r2SCAN gives the metal atom (of those within 4 Å) whose 1s level changes most at interstitial H (charge +1) in amorphous InGaZnO4 of low density (4.75 g/cm³) (remark: such values missed their lab check, which had only other elements; a learned potential made the glass; some sites include a lasting rearrangement of the glass) a ¹¹⁵In C_Q magnitude (mean of 11 In sites) of 274 MHz, a lowest absolute value of C_Q(¹¹⁵In) across 11 sites occupied by indium of 174 MHz, a max. absolute ¹¹⁵In QCC (C_Q, 11 In sites) of 362 MHz, a 1σ variation over 11 In sites in the unsigned ¹¹⁵In NMR quadrupolar coupling C_Q of 60 MHz, an average magnitude of C_Q = e²qQ/h for ¹¹⁵In over the 7 sites with In–O coordination number 5 of 285 MHz and an average magnitude of C_Q = e²qQ/h for ¹¹⁵In over the 3 sites with In–O coordination number 6 of 236 MHz.